First-principles data

rhombohedral MnZnTi2O6 (space group R3), In_{Zn}, sublattice concentration 1/4 by LDA (remark: doubtful: it includes the strain energy of another functional's geometry) → ΔE_sub 1.3 eV
YPtCuGa2 (space group P4/nmm), Au substituting for Pt, 1 in 6 by GGA-PBEsol (remark: doubtful: it relaxed to a cell whose proportions differ from the given one's by over 8%) → ΔE_sub 0.7 eV
orthorhombic W2Si (space group Fddd), Ga_{Si}, sublattice concentration 1/12 by LDA (remark: doubtful: it includes the strain energy of another functional's geometry) → ΔE_sub 1.4 eV
tetragonal La2BiSbTe2 (space group P-4m2), Pb_{Bi}, sublattice concentration 1/4 by r²SCAN → ΔE_sub 0.6 eV
tetragonal VMo7 (space group P4/mmm), Cr_{V}, sublattice concentration 1/4 by HSE → ΔE_sub 1.9 eV
Ta4NbV3C8 (space group Pmm2), P substituting for C (site 4 of 6), 1 in 16 by GGA-PBEsol → ΔE_sub 1.8 eV
tetragonal silver aluminium diselenide (space group P42/m), Cd_{Al}, sublattice concentration 1/8 by GGA-PBEsol → ΔE_sub 2.1 eV
beta-MgMoO4 (space group C2/m), Hf substituting for Mo (site 1 of 2), 1 in 4 by HSE (remark: doubtful: it includes the strain energy of another functional's geometry) → ΔE_sub 1.3 eV
orthorhombic CuBiHfS4 (space group Imma), Ti_{Hf}, sublattice concentration 1/4 by MACE-MPA-0 (machine-learned potential) → ΔE_sub 0.9 eV
trigonal Nb2CSSe (space group P3m1), Si_{C}, sublattice concentration 1/7 by PET-MAD-S 1.6 (machine-learned potential) (remark: doubtful: it includes the strain energy of another functional's geometry) → ΔE_sub 2.0 eV
scandium orthoaluminate perovskite, S_{O} (site 2 of 2), sublattice concentration 1/24 by GGA-PBEsol (remark: doubtful: the cell isn't fully relaxed) → ΔE_sub 5.5 eV
tetragonal VW2 (space group I4/mmm), Mn_{V}, sublattice concentration 1/9 by GGA-PBEsol → ΔE_sub 0.5 eV
tetragonal In2SnS (space group I-42d), Ge_{Sn}, sublattice concentration 1/8 by PET-OMAD-S+D3(BJ) (machine-learned potential) → ΔE_sub 0.0 eV
tetragonal Ba2Pd4CuSn3 (space group P-4m2), Sr_{Ba}, sublattice concentration 1/8 by PET-OMAD-S (machine-learned potential) → ΔE_sub -0.1 eV
orthorhombic CsLiHgSe2 (space group Cmme), Cu_{Hg}, sublattice concentration 1/6 by GGA-PBEsol → ΔE_sub 1.1 eV
monoclinic YCrO4F (space group C2/m), S_{O} (site 1 of 3), sublattice concentration 1/16 by r²SCAN+rVV10 → ΔE_sub 2.8 eV